Simulation summary

With BEEF-vdW on rev-vdW-DF2 geometries, we obtain for an ordered monolayer of the carboxylic acid C12H24O2 (R-COOH → RCOO* + ½ H2, R = undecyl) on bare Au(111) (remark: not checked against measurements; without the herringbone reconstruction; a small difference, which magnifies errors) a reaction energy per added molecule (on going from 3.92 to 4.58 per nm², negative if favourable) of -1.7 eV and a reaction energy per added molecule (on going from 4.58 to 5.49 per nm², negative if favourable) of 1.6 eV. Calculations on a Ga atom (bonded to 4 O; 3.31 Å from the defect) at interstitial H (charge -1; as H on metal; nearest metals Zn at 1.6 Å, Zn at 1.8 Å, Zn at 3.1 Å, Zn at 3.2 Å and Ga at 3.3 Å) in amorphous Ga-Zn-O with Ga:Zn = 1:5 with HSE06 on r²SCAN geometries (remark: such values missed their lab check; a learned potential made the glass; usually not the lowest form at this charge; the sign means little, as η is near 1) yield a quadrupole coupling C_Q of ⁷¹Ga of 19.5 MHz. Calculations on the short-circuited Ru/wz-Al0.67Sc0.33N/Ru heterostructure with all layers (0001)-oriented (8 cation planes thick, ordered alloy with zigzag chains of the rarer cation, hcp Ru strained to fit the film, abrupt single-domain model, with 1/3 N removed for each outermost cation at its top interface, polarized toward the top interface) with r²SCAN+rVV10 (remark: not checked against measurements) yield a shift of the top interface's electron barrier from the stoichiometric interface's of -0.90 eV. With PBEsol on HSE06 geometries, we obtain for a complex of N at the O position and Na at the Mg position (N_{O}–Na_{Mg}) in magnesia (charge 0, spin 1, about C2v symmetry, nucleus: O with 6 Mg at 2.09 to 2.11 Å, 3.01 Å from the atom with the most spin, mean of 2 alike) an isotropic ¹⁷O hyperfine coupling a of 1.36 MHz, an axial ¹⁷O hyperfine coupling b (A∥ = a + 2b) of -0.14 MHz, a quadrupole coupling eQVzz/h of ¹⁷O of -0.36 MHz and a net spin on the atom (in its Voronoi cell) of -0.003 electrons.